Simulation summary

| formula | symmetry | functional | remark | result |
|---|---|---|---|---|
| H₂SiCO | Pnma | r2SCAN+rVV10 | no self-trapped carrier was found | stabilisation energy of the self-trapped hole relative to the delocalised hole 0.00 eV |
| Na₂Si₂₅C₂₄H₁₅I | P1 | r2SCAN+rVV10 | - | stabilisation energy of the self-trapped hole relative to the delocalised hole 0.99 eV; single-particle level of the hole polaron measured from the VBM 1.91 eV |
| AlF3 | Pm-3m | DFT-r2SCAN | - | stabilisation energy of the self-trapped hole relative to the delocalised hole 1.37 eV; single-particle level of the hole polaron measured from the VBM 3.48 eV |
| strontium oxide | P6₃/mmc | DFT-r2SCAN | - | stabilisation energy of the self-trapped hole relative to the delocalised hole 0.22 eV; single-particle level of the hole polaron measured from the VBM 1.02 eV |
| Rb₄Hf₂B₇N₇F₁₂ | P3 | DFT-r2SCAN | - | stabilisation energy of the self-trapped hole relative to the delocalised hole 0.11 eV; single-particle level of the hole polaron measured from the VBM 2.97 eV |
| CsY₃F₁₀ | Fm-3m | DFT-r2SCAN | - | stabilisation energy of the self-trapped hole relative to the delocalised hole 1.88 eV; single-particle level of the hole polaron measured from the VBM 4.57 eV |
| Al₁₆O₂₃ | P1 | r2SCAN+rVV10 | - | stabilisation energy of the self-trapped hole relative to the delocalised hole 1.37 eV; single-particle level of the hole polaron measured from the VBM 2.70 eV |
| orthorhombic indium vanadate | - | DFT-r2SCAN | - | stabilisation energy of the self-trapped hole relative to the delocalised hole 0.34 eV; single-particle level of the hole polaron measured from the VBM 1.20 eV |
| K₂MgTiO₄ | I-4 | DFT-r2SCAN | - | stabilisation energy of the self-trapped hole relative to the delocalised hole 0.65 eV; single-particle level of the hole polaron measured from the VBM 1.82 eV |
| YThO₃I | P-3m1 | r2SCAN+rVV10 | - | stabilisation energy of the self-trapped hole relative to the delocalised hole 0.18 eV; single-particle level of the hole polaron measured from the VBM 1.02 eV |
| dry ice (carbon dioxide) | - | r2SCAN+rVV10 | - | stabilisation energy of the self-trapped hole relative to the delocalised hole 0.04 eV; single-particle level of the hole polaron measured from the VBM 0.55 eV |
| Ge₃Te₂O₁₂ | P2₁/c | DFT-r2SCAN | - | stabilisation energy of the self-trapped hole relative to the delocalised hole 1.12 eV; single-particle level of the hole polaron measured from the VBM 2.58 eV; STH level depth on oxygen 2.58 eV |
| orthorhombic strontium hafnate | Pnma | DFT-r2SCAN | - | stabilisation energy of the self-trapped hole relative to the delocalised hole 0.55 eV; single-particle level of the hole polaron measured from the VBM 1.61 eV |
| selenium dioxide | P2₁2₁2₁ | r2SCAN+rVV10 | - | stabilisation energy of the self-trapped hole relative to the delocalised hole 0.42 eV; single-particle level of the hole polaron measured from the VBM 1.60 eV |
| Zn₂InGaO₅ | R3m | DFT-r2SCAN | - | stabilisation energy of the self-trapped hole relative to the delocalised hole 0.25 eV; single-particle level of the hole polaron measured from the VBM 0.80 eV |
| delafossite YCuO₂ | R-3m | DFT-r2SCAN | - | stabilisation energy of the self-trapped hole relative to the delocalised hole 0.17 eV; single-particle level of the hole polaron measured from the VBM 0.67 eV |
| vacancy-ordered double perovskite Rb2ZrCl6 | Fm-3m | r2SCAN+rVV10 | - | stabilisation energy of the self-trapped hole relative to the delocalised hole 0.84 eV; single-particle level of the hole polaron measured from the VBM 2.59 eV |
| Na₈Al₆HSi₆O₂₆Br | P1 | DFT-r2SCAN | - | stabilisation energy of the self-trapped hole relative to the delocalised hole 1.82 eV; single-particle level of the hole polaron measured from the VBM 3.69 eV |
| KZn₈GaAl₁₀S₂₄ | P1 | DFT-r2SCAN | - | stabilisation energy of the self-trapped hole relative to the delocalised hole 1.03 eV; single-particle level of the hole polaron measured from the VBM 2.16 eV |
| TiGe₂F₈ | Pc | r2SCAN+rVV10 | - | stabilisation energy of the self-trapped hole relative to the delocalised hole 1.47 eV; single-particle level of the hole polaron measured from the VBM 3.08 eV |
| wurtzite silicon carbide | - | DFT-r2SCAN | no self-trapped carrier was found | stabilisation energy of the self-trapped hole relative to the delocalised hole 0.00 eV |
| Ca₅Si₂O₈(O₂) | P2₁/c | DFT-r2SCAN | - | stabilisation energy of the self-trapped hole relative to the delocalised hole 1.53 eV; single-particle level of the hole polaron measured from the VBM 2.97 eV; STH level depth on oxygen 2.97 eV |
| SrGeF6 | R-3 | DFT-r2SCAN | - | stabilisation energy of the self-trapped hole relative to the delocalised hole 1.61 eV; single-particle level of the hole polaron measured from the VBM 4.21 eV; hole polaron migration barrier 0.10 eV |
| Sr₂Ca₃V₃O₁₃ | P-6 | r2SCAN+rVV10 | - | stabilisation energy of the self-trapped hole relative to the delocalised hole 1.17 eV; single-particle level of the hole polaron measured from the VBM 2.18 eV |
| DySCl | Pmmn | r2SCAN+rVV10 | - | stabilisation energy of the self-trapped hole relative to the delocalised hole 0.07 eV; single-particle level of the hole polaron measured from the VBM 0.86 eV |
| Na₅Li(C₂O₄)₃ | P-1 | r2SCAN+rVV10 | - | stabilisation energy of the self-trapped hole relative to the delocalised hole 1.32 eV; single-particle level of the hole polaron measured from the VBM 3.28 eV |
| CaAs₂O₆ | P-31m | DFT-r2SCAN | - | stabilisation energy of the self-trapped hole relative to the delocalised hole 0.90 eV; single-particle level of the hole polaron measured from the VBM 2.21 eV |
| Rb8Zn4Ge4O15(O2) | P21 | DFT-r2SCAN | - | stabilisation energy of the self-trapped hole relative to the delocalised hole 1.31 eV; single-particle level of the hole polaron measured from the VBM 2.75 eV |
| dibarium trisilicate | P2₁/c | DFT-r2SCAN | - | stabilisation energy of the self-trapped hole relative to the delocalised hole 1.21 eV; single-particle level of the hole polaron measured from the VBM 2.69 eV; STH level depth on oxygen 2.69 eV |
| MgSn₂F₉ | P-1 | DFT-r2SCAN | - | stabilisation energy of the self-trapped hole relative to the delocalised hole 1.34 eV; single-particle level of the hole polaron measured from the VBM 2.71 eV |
| SrCaBiTaO₆ | R3 | DFT-r2SCAN | - | stabilisation energy of the self-trapped hole relative to the delocalised hole 0.90 eV; single-particle level of the hole polaron measured from the VBM 1.89 eV |
| Li₂TcO₃F₃ | P31m | DFT-r2SCAN | - | stabilisation energy of the self-trapped hole relative to the delocalised hole 0.81 eV; single-particle level of the hole polaron measured from the VBM 2.06 eV |